Simulation summary

Within rev-vdW-DF2, TiCp(NH) adsorbed on N/Ti-terminated TiN(100) is found to have a d(Ti_ads–N_surf), shortest of 1.98 Å, a shortest titanium-titanium bond from adsorbate to surface of 2.83 Å, a d(N_ads–Ti_surf), shortest of 2.05 Å, a maximum Ti-C bond length within the adsorbate of 2.39 Å, a maximum C-C bond length within the adsorbate of 1.43 Å and a Ti-N bond length of the adsorbed species of 1.84 Å.